| Crystal | Space group | Case | Method | Result |
|---|---|---|---|---|
| Li2Ni3O5 (lithium nickel oxide) | C2/m | - | r2SCAN+U | density ρ 5.28 g/cm³; E_hull (compound itself excluded from the hull) 16 meV/atom; DOS at the Fermi level 0.18 per eV per atom |
| Ti3CrCo6Si2 (titanium chromium cobalt silicide) | P3m1 | (0001) face | r2SCAN meta-GGA | specific surface energy 2.30 J/m² |
| MnO3 | Ama2 | - | r2SCAN meta-GGA | heat of formation -1.13 eV per atom |
| Ba-La-Ag compound Ba2LaAg2 | P2_1/m | - | r2SCAN meta-GGA | density ρ 5.71 g/cm³; E_hull (compound itself excluded from the hull) 5 meV/atom; cohesive energy (E_coh) 2.96 eV per atom; DOS at the Fermi level 0.74 per eV per atom |
| BaV2Sb2 (barium vanadium antimonide) | P4/mbm | - | r2SCAN meta-GGA | average volume per atom 26.5 Å3/atom |
| NaCu2MnTc4O12 | Immm | - | r2SCAN+U+rVV10 | density ρ 6.29 g/cm³; E_hull (compound itself excluded from the hull) -6 meV/atom |
| MnAlZrO5 (manganese aluminum zirconium oxide) | P2_1/c | - | r2SCAN+U | net magnetization 0.00 μB per atom |
| Ge3N4 | P-3m1 | (0001) face | r2SCAN meta-GGA | specific surface energy 0.06 J/m² |
| CaScGaH2 (calcium scandium gallium hydride) | I4mm | - | r2SCAN meta-GGA | computed band-gap energy 0.00 eV |
| V6CoP (vanadium cobalt phosphide) | Pm-3 | - | r2SCAN meta-GGA | density ρ 6.64 g/cm³; E_hull (compound itself excluded from the hull) 67 meV/atom; cohesive energy (E_coh) 4.90 eV per atom; DOS at the Fermi level 1.32 per eV per atom |
| Fe-Co compound Fe3Co4 | I4/mmm | (110) face | r2SCAN meta-GGA | work function Φ 4.92 eV |
| AlRuO3 (aluminum ruthenium oxide) | P2/c | - | r2SCAN meta-GGA | average volume per atom 9.6 Å3/atom |